First-principles data

formula	symmetry	case	functional	net magnetic moment μ [Bohr magnetons per atom]
TiCo<sub>6</sub>Si<sub>5</sub>	No. 65	-	HSEsol	0.5
Mn4FePtPd4	P4mm	on the lattice of Mn4FePtNi4	AM05	2.0
CoPd5	Cmmm	at 7.5 GPa	DFT (PBEsol)	0.6
BaSrFe<sub>2</sub>O<sub>6</sub>	No. 123	-	OFR2	0.7